First-principles data

| Formula | Symmetry | Case | Method | Result |
|---|---|---|---|---|
| Ca6Ir2In | Immm | - | r²SCAN | crystallographic density Dx 4.83 g cm⁻³; signed distance to the hull of all other phases (positive above) 23 meV atom⁻¹; crystal binding energy relative to isolated atoms 3.63 eV/atom |
| hexagonal Li₂O₂ | - | - | r²SCAN | modulus of elasticity in shear 58 GPa; Young's modulus 140 GPa |
| triclinic ordered Sb₂Se₀.₇₅S₂.₂₅ | P1̄ | Agᵢ center | r²SCAN+rVV10, against HSE06's band edges | donor ionization energy ΔED from the conduction band edge 0.43 eV; defect acceptor level above the valence band edge 1.25 eV; trap depth of the deepest defect level, relative to the nearest band edge 0.43 eV |
| orthorhombic strontium tantalum oxide SrTa₂O₆ | Pnma | - | r²SCAN | magnetic moment per atom 0.0 μB per atom |